1. tetragonal CaTaO₂N (I4/mcm, no. 140): r2SCAN energy above hull (E_hull) 42 meV atom⁻¹, cohesive energy (E_coh) 6.73 eV atom⁻¹, mass density 7.30 g cm⁻³, energy of formation including the spin-orbit interaction -2.627 eV atom⁻¹
2. triclinic C₈H₁₁N₅ (P1̄, no. 2): r2SCAN+rVV10 energy above hull (E_hull) 334 meV atom⁻¹, cohesive energy (E_coh) 4.54 eV atom⁻¹, mass density 1.36 g cm⁻³
3. monoclinic Ba₃SrU₂O₉ (C2, no. 5): r2SCAN+U shifted to the HSE06 gap direct absorption edge (α = 1 μm⁻¹) 5.19 eV, theoretical energy difference ΔE (absorption onset minus band gap) 1.32 eV, direct absorption edge (α = 10 μm⁻¹) 5.47 eV, direct-transition absorption coefficient α(589 nm) 0.00 per μm, photovoltaic efficiency limit of a 0.5 μm film from direct optical transitions 0.0 %
4. triclinic C₂H₄N₂O₄ (P1̄, no. 2): r2SCAN+rVV10 C44 3.9 GPa, C55 2.5 GPa, C66 15.6 GPa, C14 0.5 GPa, C15 1.6 GPa, C16 -7.4 GPa
5. tetragonal Ti₄BBi₂ (I4/m, no. 87): r2SCAN DOS at the Fermi level 0.54 per eV per atom
6. trigonal BiPoBr (P3m1, no. 156): r2SCAN+rVV10 bulk/shear modulus ratio 1.86, vl 2.37 km s⁻¹, shear-wave speed cs 1.32 km s⁻¹, mean sound velocity vm 1.47 km s⁻¹, ΘD 133 K, κ_min 0.26 W m-1 K-1
7. monoclinic CuPdSe (C2/m, no. 12): r2SCAN average volume of copper atoms by Bader partitioning 12.1 Å³, average volume of palladium atoms by Bader partitioning 17.0 Å³, average volume of selenium atoms by Bader partitioning 20.6 Å³
8. monoclinic RbAgSnTe₃ (P2₁/m, no. 11): r2SCAN+rVV10 theoretical band gap 0.0 eV
9. hexagonal Ca₂IrZn₃ (P6₃/mmc, no. 194): r2SCAN plasma frequency 4.24 eV, root-mean-square Fermi velocity 4.86 ×10⁵ m/s, λ × ρ0 14.2 ×10⁻¹⁶ Ω m², ωp,min 4.05 eV, ωp,max 4.59 eV, resistivity scaling figure of merit ρλ for the best axis 12.3 ×10⁻¹⁶ Ω m²
10. rhombohedral Mg₃Ni₃MnO₈ (R3̄m, no. 166): r2SCAN+U shifted to the HSE06 gap direct absorption edge (α = 1 μm⁻¹) 4.21 eV, theoretical energy difference ΔE (absorption onset minus band gap) 0.38 eV, direct absorption edge (α = 10 μm⁻¹) 4.39 eV, direct-transition absorption coefficient α(589 nm) 0.00 per μm, photovoltaic efficiency limit of a 0.5 μm film from direct optical transitions 0.0 %
11. trigonal CsTa₃O₆(SeO₃)₂ (P3̄m1, no. 164): r2SCAN number of electrons in occupied 2p states per O atom 4.9, occupied O 2p band centre relative to the VBM -2.46 eV
12. K3Zn2NiF9 (P-3m1): r2SCAN+U atomic volume 13 Å³ per atom
13. trigonal FeGeIrO₆ (P3̄1c, no. 163): r2SCAN+U electric field gradient (EFG) Vzz at oxygen nuclei -8.55 ×10²¹ V/m², asymmetry parameter of the electric field gradient at O 0.27, magnitude of the O quadrupole coupling constant 5.29 MHz, max. NQR freq. (O) 1.57 MHz
14. tetragonal SrAg₃Ge (P4/nmm, no. 129): r2SCAN free-carrier plasma energy without interband screening 4.18 eV, minimum unscreened ħω_p over polarizations 3.50 eV, first (lowest) plasmon energy 8.61 eV, plasmonic figure of merit −ε′/ε″ at 633 nm 0.16, solar absorptance of an opaque sample 38 %, visible light transmittance of a 10 nm film 23 %
15. tetragonal Mg₁₄InAl (P4/mmm, no. 123): r2SCAN reflectance at 450 nm 89 %, reflectance at 550 nm 89 %, reflectance at 633 nm 89 %, reflectance at 650 nm 88 %
16. triclinic Rb₃CoF₆ (P1̄, no. 2): r2SCAN+U heat of formation -2.7 eV atom⁻¹